DFT results

[DFT-r2SCAN] In3GaPAs3 (space group Cm), (010)-oriented surface, 6.3-Å-thick slab: E_vac − E_CBM = 4.51 eV